First-principles data

Ag9Cu (Pmmm), (110) surface, 4.6 Å film
functional: LDA
remark: doubtful: it includes the strain energy of another functional's geometry
γ_surf: 1.37 J m⁻²